Calculated properties

formula, symmetry, system, experiment, method, remark, result
Cd3SeTe2, P3m1, -3.6% uniaxial strain along [0001], -, GW (G0W0@PBE), -, calculated minimum direct band gap 1.024 eV
InS, -, 2D sheet, -, optB88-vdW, -, lowest zone-center optical phonon frequency (negative if imaginary) 44.38 cm⁻¹
ordered Ta0.5Nb0.5C, P3m1, cell parameters taken from TaNbN2, -, PBEsol, -, density of states within about 0.2 eV of the Fermi energy 0.648 states/eV per atom; average v_F 3.971 10⁵ m/s
In2FBr, P4/mmm, -, -, PET-MAD-S 1.6 (machine-learned potential), -, compression modulus 21 GPa
antifluorite K2Se, Fm-3m, "+3% biaxial strain in the (001) plane, other dimensions held", -, PBEsol, doubtful, direction-averaged hole mass m_h (harmonic mean) 2.926 m_0
AlVTe4, -, 2D sheet, -, PBE, not the ground state, density of states within about 0.2 eV of the Fermi energy 0.572 states/eV per atom; spin polarization ratio near the Fermi energy 45.50 %; maximum atom-resolved spin moment 1.054 μB
SnPtS4, P3m1, -, -, PET-OMat-S+D3(BJ) (machine-learned potential), -, lowest zone-center optical phonon frequency (negative if imaginary) 19.78 cm⁻¹
ordered W0.25Mo0.75, P2/m, (001) in-plane biaxial strain of -0.75%, -, PBE, -, density of states within about 0.2 eV of the Fermi energy 0.587 states/eV per atom
BPO4, C2, -, -, LDA, -, calculated energy gap 3.82 eV
Cs4P3Cl3, Cm, -, -, PBEsol, -, E_form -1.08 eV atom⁻¹
Bi2O2Se, I4/mmm, +1.5% [001] uniaxial strain, -, PET-OMat-S (machine-learned potential), without LO-TO splitting, highest phonon wavenumber at q = 0 (without LO–TO splitting) 414 cm⁻¹
CsRbMgSe2, P-4m2, -, -, PET-OMat-S+D3(BJ) (machine-learned potential), -, E_form -0.83 eV atom⁻¹
Li3Co2AuO6, C2/m, -, -, PBEsol, -, E_form -1.28 eV atom⁻¹
SnGeSb2Te5, Cm, (010) in-plane biaxial strain of -1%, -, PBEsol, -, E(ε) − E(0) 1.887 meV atom⁻¹; mean in-plane stress (negative in compression) -0.995 GPa
LaYAl2O6, I-42m, +0.8% [100] uniaxial strain, -, WC, -, calculated energy gap 3.62 eV
ordered MoS0.25Se1.75, Cm, at 4 GPa, -, PBE+D3(BJ), -, average volume per atom 18.3 A^3/atom
hcp Co, P63/mmc, (0001) in-plane biaxial strain of -0.8%, -, PBEsol, doubtful, average v_F 3.546 10⁵ m/s
ordered Ge0.375Si0.625, R3m, -, -, PBE, -, density ρ 3.448 g/cm³; mean distance to the closest neighbouring atom 2.390 Å; a-axis lattice constant 3.937 Å; c 38.56 Å; average of the 4 shortest interatomic distances from the Ge site 2.428 Å
BiInSe2Te, -, 2D sheet, -, PBE, -, mean distance to the closest neighbouring atom 2.873 Å; thickness excluding van der Waals radii 7.015 Å; a-axis lattice constant 4.191 Å; average of the 6 shortest interatomic distances from the In site 2.941 Å
σ-Ta2Al, P42/mnm, -, -, PBEsol, -, density of states within about 0.4 eV of the Fermi energy 0.627 states/eV per atom
SrMn4O8, R-3m, -, -, r2SCAN, -, total magnetic moment per atom 1.08 μ_B/atom
half-Heusler LuNiSb, F-43m, "ε_biax = +3.6% in the (111) plane, all other strains zero", -, PBEsol, -, mean distance to the closest neighbouring atom 2.683 Å; minimum first-shell distance around Ni 2.674 Å; d_max from Ni to its first coordination shell 2.765 Å
ordered GaAs0.5Sb0.5, R3m, +1.5% [0001] uniaxial strain, -, PBEsol, -, density of states within about 0.2 eV of the Fermi energy 0.033 states/eV per atom; E(ε) − E(0) 1.925 meV atom⁻¹; uniaxial stress (tension positive) 1.600 GPa
TiWMoAl, F-43m, -, -, revTPSS, -, average volume per atom 15.4 A^3/atom
ZrPt3Se8, P2/m, at 6 GPa, -, GFN1-xTB (tight binding), -, average volume per atom 18.6 A^3/atom
RuAl2, P-3m1, -, -, PBE, "doubtful: differences from other cells or methods may come from unequal k-meshes, smearings or other settings", lowest zone-center optical phonon frequency (negative if imaginary) 168.6 cm⁻¹
InGaSb2, P3m1, -2% biaxial strain in the (0001) plane, -, PBE+D3, -, average volume per atom 31.5 A^3/atom
TaSnSe4, P-3m1, -, -, PBE+D3(BJ), -, E_form -0.52 eV atom⁻¹
HfTiV2O8, Pm, -, -, PBE, doubtful: the gap is so narrow that the bands may be crossed or inverted, calculated energy gap 0.13 eV
Cu3Se2, P-421m, -, "a = 6.402, c = 4.276 Å (umangite, tetragonal), density 6.604 g/cm³ (umangite, tetragonal, 298 K, natural mineral)", PBEsol, -, a-axis lattice constant 6.209 Å; c 4.327 Å; density ρ 6.939 g/cm³; mean distance to the closest neighbouring atom 2.410 Å; minimum first-shell distance around Se 2.389 Å; d_max from Se to its first coordination shell 2.496 Å
Pt2P, P4/nmm, -, -, PBE, -, E_form -0.12 eV atom⁻¹
Na2CO3, P63/mmc, (0001) in-plane biaxial strain of +1.5%, -, r2SCAN, -, m_e* 0.61 m_0